Calculated properties

1. YScO3 in I4/mcm: GGA-PBE lowest ω_opt(Γ) (< 0 if imaginary) -248.8 cm^-1
2. SnSi3 in P3m1: DFT-LDA lowest ω_opt(Γ) (< 0 if imaginary) 66.25 cm^-1